{"compound": "4H-SiC", "space_group": "P6₃mc", "system": "chlorine–phosphorus defect pair (ClC–PC), 4H polytype, -1 charge state, C1 symmetry", "method": "HSE06 at r2SCAN's lattice", "mean separation of the defect's phosphorus atom from 4 neighbouring silicon atoms [Å]": 2.123}